DFT results

## Si2N2O (space group Cmc21), F on O's site next to P on Si's site, in its lowest form at each charge
DD-r2SCAN results
remark: not checked against measurements
relaxation volume ΔV_rel of the 0 charge state: 8.6 Å^3
slope of the defect formation energy versus biaxial strain in the (001) plane (tensile positive) for charge state 0: -172 meV/%
formation energy change per unit tensile strain under [100] uniaxial stress, defect charge 0: -38 meV/%

## Si(110), with one H on each top Si atom, etch step (*Si)SiCl3 → *SiCl + SiCl2(g) (SiCl2 leaving; once the site has reacted with 2 HCl), 1.25 nm² cell
transition-state theory on HSE06-D3(BJ)//r2SCAN+rVV10 results
remark: r2SCAN+rVV10 missed its lab check on barriers; a higher saddle may lie on the way; a lower path may exist; other bonds change too
log₁₀ k at 25 °C (barrier crossing, k in s⁻¹): -1.5
log₁₀ k at 250 °C (barrier crossing, k in s⁻¹): 4.6
log₁₀ k at 600 °C (barrier crossing, k in s⁻¹): 7.9

## the gas-phase dissociation Pt(CO)3(PMe3)⁺ → Pt(CO)3 + PMe3⁺
ωB97M-V//ωB97X-D3(BJ) results
remark: not checked against measurements
D(0 K): 1.90 eV

## Br-terminated Ge(100)-(2×1) (one Br per dimer atom), etch step (*Ge)GeBr3 + HBr(g) → *GeH + GeBr4(g) (HBr breaking the last Ge-Ge back bond; once the site has reacted with 2 Br2), A_cell = 1.28 nm²
r2SCAN+rVV10 results
remark: this method missed its lab check on barriers; a barrierless path may exist; a higher saddle may lie on the way; includes the strain of a crowded layer; other bonds change too; the saddle covers only a later part of the step
E_act (measured from the beginning of the reaction pathway): 0.75 eV
TS energy relative to isolated reactants: -0.40 eV

## clean monoclinic ZrO2(-111) slab, surface O atom (bonded to 3 Zr, and to Si of the adsorbate; 0.1 Å below the adsorbate-free surface's top heavy atom) beside intact adsorbed SiH2I2, coverage 0.75 × 10¹⁴ cm⁻²
r2SCAN on r2SCAN+rVV10 geometries results
remark: partly dissociated, with a bond stretched by over 18%; at best metastable, as a reacted form is lower
ground-state Bader charge of O: -1.56 e
Bader charge on O in the core-hole state, including the charge of the hole: -0.94 e

## amorphous indium gallium zinc oxide with an atomic ratio of In:Ga:Zn = 1:3:2, Ga atom (bonded to 4 O; 3.78 Å from the defect) at interstitial H (charge +1; as a hydroxyl; nearest metals Ga at 2.4 Å, Zn at 2.6 Å, Ga at 2.7 Å, Ga at 2.9 Å and Zn at 3.0 Å)
r²SCAN results
remark: not checked against measurements; a learned potential made the glass; without the cell's charged background, about 0.2 eV higher per unit of positive charge; with the core hole its sign may differ
initial-state Ga 1s core-level binding energy shift relative to the Ga average in the defect-free film: -0.17 eV
initial-state chemical shift of the Ga 1s XPS binding energy from the same atom's defect-free value: 0.02 eV

## amorphous In-Ga-Zn oxide (In:Ga:Zn = 1:2:1), O atom (bonded to 2 Ga and 1 Zn; to 2 Ga and 2 Zn without the defect; 2.77 Å from the defect) at interstitial H (charge -1; as H on metal; nearest metals Ga at 1.6 Å, Zn at 2.2 Å, Zn at 2.6 Å, Ga at 3.1 Å and Ga at 3.2 Å)
r²SCAN results
remark: such values missed their lab check; a learned potential made the glass; usually not the lowest form at this charge; includes a lasting rearrangement of the glass
¹⁷O quadrupolar coupling constant C_Q: -4.44 MHz
asymmetry η_Q of the quadrupole coupling tensor: 0.65

## WSi2 (space group I4/mmm, No. 139), vacancy-mediated iridium diffusion, starting pair Ir_Si–V_Si, lowest pair with Ir at W's site, elemental or spontaneous-vacancy rich limits, no competing compounds
optB86b-vdW on r2SCAN geometries results
remark: the same calculation in r2SCAN missed its lab check; may not be converged with the cell's size; an upper bound; sensitive to the numerical settings; diffusion in real samples may be far faster
W-rich activation energy for diffusion via equilibrium vacancies: 1.75 eV
Si-rich activation energy for diffusion via equilibrium vacancies: 2.21 eV